The (100) surface plane of gallium aluminum arsenide GaAl2As3 [No. 44] (10.2 Å thick film) was studied in HSE06@PBE, where its ionization potential equals 5.59 eV.